Simulation summary

2H-AlN, (Ca_Al + Ga_Al) complex, charge 0, spin 1/2, about C1 symmetry, nucleus: Al with 4 N at 1.87 to 1.90 Å, 4.51 Å from the atom with the most spin
functional: HSE06
remark: rough, as it's sensitive to the k-mesh; the isotropic part lacks core polarization
principal ²⁷Al hyperfine coupling of smallest magnitude: 1.48 MHz
intermediate-magnitude principal component of A(²⁷Al): 1.48 MHz
principal ²⁷Al hyperfine coupling of largest magnitude: 6.36 MHz

alpha-Al2O3 [R-3c, No. 167], Au_Al, charge 0, spin 1, about C3 symmetry, nucleus: Al with 6 O at 1.84 to 1.97 Å, 2.85 Å from the atom with the most spin, mean of 3 alike
functional: HSE06
remark: the isotropic part lacks core polarization
principal ²⁷Al hyperfine coupling of smallest magnitude: -3.03 MHz
intermediate-magnitude principal component of A(²⁷Al): -4.35 MHz
principal ²⁷Al hyperfine coupling of largest magnitude: -4.69 MHz